{"formula": "cubic GaTi7N2", "sg": "Fm-3m", "xc": "MACE-MPA-0 (machine-learned potential)", "formation energy [eV/atom]": -0.9}